{"formula": "Pt2GeSi(100) surface", "sg": "Pmn21", "case": "3.6 Å film", "xc": "PBEsol", "average DOS within approximately ±0.2 eV of the Fermi level [states/eV per atom]": 0.469}
{"formula": "Ir (iridium)", "case": "(001) slab, 9.6 Å film", "xc": "LDA", "WF [eV]": 5.7, "experiment": "work function = 5.67 eV (fcc, single crystal, (001) face)"}
{"formula": "Ga5PAs4", "sg": "R3m", "case": "(11-20) surface, 6.0 Å film", "xc": "r2SCAN+D3(BJ)-ATM", "theoretical minimum vertical band gap [eV]": 0.878, "experiment": "GaP0.2As0.8 (alloy, F-43m): band gap = 1.67 eV (polycrystal, 1e+17 carriers per cm³, 300 K, direct, electroreflectance)"}
{"formula": "Mo6PtAl", "sg": "Pm-3", "case": "neutral Al-on-Pt antisite (Al_Pt), 32-atom cell, from the pure elements", "xc": "PET-MAD-S 1.6 (machine-learned potential)", "defect formation enthalpy ΔHf [eV]": -0.1}